formula; space group; case; theory; remark; surface energy σ [J m⁻²]
(100)-oriented SrYAgSe3 surface; P21/m; thickness t = 8.0 Å; HSEsol; doubtful: it includes the strain energy of another functional's geometry; 0.80
(010)-oriented AuAg4Al surface; Cmmm; thickness t = 6.3 Å; MACE-MPA-0 (machine-learned potential); -; 0.87
Hf8Sn; I4/mmm; (110) surface, 13.4 Å film; HISS; doubtful: it includes the strain energy of another functional's geometry; 2.21
TaW6; I4/mmm; (001) surface, 11.1 Å film; r²SCAN+SOC; -; 4.57
(10-10)-oriented ZrCoGa surface; P-62m; thickness t = 19.8 Å; optPBE-vdW; doubtful: it includes the strain energy of another functional's geometry; 1.96
(110)-oriented YHf4Ru5 surface; P4/mmm; thickness t = 6.9 Å; PET-OMAD-S (machine-learned potential); -; 2.20
(110)-oriented CaMgAu2 surface; P4/mmm; thickness t = 12.1 Å; HISS+SOC; doubtful: it includes the strain energy of another functional's geometry; 0.74
(10-10)-oriented MgAu2AgAl2 surface; P-3m1; thickness t = 15.5 Å; PBEsol; -; 1.31
(100)-oriented MnCoSn4 surface; I422; thickness t = 12.9 Å; MACE-MPA-0 (machine-learned potential); -; 0.74
(110)-oriented Sc4RuAg3 surface; P4/mmm; thickness t = 11.5 Å; SOGGA; doubtful: it includes the strain energy of another functional's geometry; 1.49
(11-20)-oriented YRh2PdGa4 surface; R-3m; thickness t = 8.4 Å; PET-MAD-S 1.6 (machine-learned potential); -; 1.46
Cd3HgTe4; P3m1; (11-20) surface, 11.5 Å film; TM; doubtful: it includes the strain energy of another functional's geometry; 0.22